{"formula": "ZnY2Sc", "sg": "P4/mmm", "xc": "HSE", "calculated band gap [eV]": 0.00}
{"formula": "ScAlN₂", "sg": "C2/m, monoclinic", "case": "biaxial ε∥ = -3%, (100) plane", "xc": "RS-DDH", "calculated band gap [eV]": 1.61}
{"formula": "HfCuLiBr₆", "sg": "R3, rhombohedral", "xc": "DD-PBE0", "calculated band gap [eV]": 4.02}
{"formula": "ZrNiCuAl", "sg": "P-6m2", "xc": "HSEsol", "calculated band gap [eV]": 0.00}